wurtzite-stannite Ag₂HgSnS₄, Bi on the Sn site, 1 in every 4 substituted by PBEsol+D3(BJ) (remark: doubtful: it includes the strain energy of another functional's geometry) -> substitution energy 1.47 eV
VWGeSi₃ (Amm2), neutral Ge vacancy, 36-atom cell, chemical potentials of the pure elements by vdW-DF2 (remark: doubtful: it includes the strain energy of another functional's geometry) -> formation energy 0.34 eV
Sr4Sb2N (I4/mmm), (100) surface, 10.0 Å film by HSE06 -> theoretical band gap 0.00 eV
Co3PdNi3 (I4mm) by EAM (force field) (remark: without LO-TO splitting) -> highest zone-center phonon 304 cm⁻¹